[r2SCAN] BaIn6Ga2 (P4/mmm, no. 123): CIE L* = 90, colour parameter a* = -2, b* value = 2, CIE 1976 a,b chroma = 2
[r2SCAN] ScHfZr2O (P4/mmm): average partial charge on scandium by Bader partitioning = 1.29 e, average partial charge on hafnium by Bader partitioning = -0.79 e, average partial charge on zirconium by Bader partitioning = 0.52 e, average partial charge on oxygen by Bader partitioning = -1.54 e
[r2SCAN] VFePt (Cmcm, no. 63): absolute value of the spin moment μS at the V site (SOC included) = 1.72 Bohr magnetons, absolute value of the spin moment μS at the Fe site (SOC included) = 2.97 Bohr magnetons
[r2SCAN] Mg4Zn2Ga5 (P2/m, no. 10): density of electronic states at εF = 0.32 per eV per atom
[r2SCAN] NaLaEuF6 (P3, no. 143): Na–F nearest-neighbor distance = 2.34 Å, La–F nearest-neighbor distance = 2.41 Å, Eu–F nearest-neighbor distance = 2.48 Å
[r2SCAN] Li4Rh2TlIn (P-4m2): density of electronic states at εF = 0.34 per eV per atom
[r2SCAN] ZrMo (P4/nmm): R(450 nm) = 56 %, R(550 nm) = 60 %, R(633 nm) = 60 %, R(650 nm) = 59 %
[r2SCAN] MgRuPt6 (C2/m, no. 12): E_f = -0.26 eV/atom
[r2SCAN] Ti2TaPt (P42/mmc): first-neighbor distance r(Ti–Ti) = 2.52 Å, first-neighbor distance r(Ta–Ta) = 2.56 Å, Ti–Pt nearest-neighbor distance = 2.82 Å
[r2SCAN] CaNiIO6 (P312, no. 149): Ni quadrupolar coupling magnitude = 35.5 MHz, highest nuclear quadrupole resonance frequency of nickel = 20.0 MHz, iodine electric field gradient (Vzz) = 3.69 ×10²¹ V/m², ηQ(I) = 0.68, I quadrupolar coupling magnitude = 61.4 MHz, highest nuclear quadrupole resonance frequency of iodine = 17.1 MHz
[r2SCAN] CsCmNb2O7 (Pmc21, no. 26): total magnetization = 0.00 μB per formula unit
[r2SCAN] La2IrZn2 (C2/m): bare conduction-electron plasma energy Ep = 3.17 eV, minimum unscreened plasma energy over polarizations = 2.77 eV, lowest plasmon energy ħω_pl = 12.39 eV, −ε1/ε2 at 633 nm = 0.10, opaque-surface solar absorptance α_sol = 41 %, daylight transmittance of a 10 nm film = 28 %
[r2SCAN] Zr2Pt4AlSi3 (P-4m2): ε1 at 633 nm = 6.9, imaginary part of the dielectric constant at a wavelength of 633 nm = 21
[r2SCAN+U shifted to the HSE06 gap] Mn5V4O12 (C2/c, no. 15): calculated blueshift of the absorption onset from the bandgap = 0.01 eV, threshold energy for direct absorption of 10 per micrometer = 2.12 eV, direct contribution to the absorption coefficient at 589 nm = 8.3 per μm, maximum theoretical PV efficiency for a 0.5-micrometer-thick absorber (direct absorption only) = 23.4 %
[r2SCAN] Y2Ni3PdGe4 (P-4m2, no. 115): maximum ρλ over the transport axes = 19.9 ×10⁻¹⁶ Ω m²
[r2SCAN+rVV10] K4InNp3Se8 (R-3m, no. 166): V/N = 29.7 Å3/atom
[r2SCAN] Fe2Rh3 (I4/mmm, no. 139): iron electric field gradient (Vzz) = 0.82 ×10²¹ V/m², ηQ(Fe) = 0.00
[r2SCAN] La2Ir2Sn (C2/c, no. 15): bare conduction-electron plasma energy Ep = 2.23 eV, minimum unscreened plasma energy over polarizations = 1.87 eV, lowest plasmon energy ħω_pl = 12.19 eV, opaque-surface solar absorptance α_sol = 47 %, daylight transmittance of a 10 nm film = 25 %, width of the hyperbolic region = 0.00 eV
[r2SCAN shifted to the HSE06 gap with spin–orbit coupling] BiSc(PO4)2 (P-3m1): ordinary-ray index of refraction at a wavelength of 589 nm = 1.93, refractive index at 589 nm for light polarized along c = 1.97
[r2SCAN] Sc6GeTe3S2 (C2/m, no. 12): Sc 3d contribution to N(EF) in states per eV per Sc atom = 0.84, Ge 4s contribution to N(EF) in states per eV per Ge atom = 0.006, Ge 4p contribution to N(EF) in states per eV per Ge atom = 0.093, Te 5s contribution to N(EF) in states per eV per Te atom = 0.005, Te 5p contribution to N(EF) in states per eV per Te atom = 0.084, S 3p contribution to N(EF) in states per eV per S atom = 0.036
[r2SCAN] TaV5Mo2 (I4/mmm, no. 139): C_abs/V of a small sphere in water (400–700 nm) = 11 μm²/μm³, C_abs/V of a small sphere in water (700–1350 nm) = 4.6 μm²/μm³
[r2SCAN] Hf6NiGa2 (P-62m): nickel electric field gradient (Vzz) = 9.44 ×10²¹ V/m², ηQ(Ni) = 0.00, Ni quadrupolar coupling magnitude = 37.0 MHz, highest nuclear quadrupole resonance frequency of nickel = 18.5 MHz, gallium electric field gradient (Vzz) = 9.48 ×10²¹ V/m², ηQ(Ga) = 0.00
[r2SCAN] ScAg3Au12 (P4/mmm, no. 123): bare conduction-electron plasma energy Ep = 5.80 eV, minimum unscreened plasma energy over polarizations = 4.97 eV, −ε1/ε2 at 633 nm = 2.7, opaque-surface solar absorptance α_sol = 25 %, daylight transmittance of a 10 nm film = 48 %, width of the hyperbolic region = 0.00 eV
[r2SCAN] LaScGe2 (Pnma, no. 62): density of electronic states at εF = 0.60 per eV per atom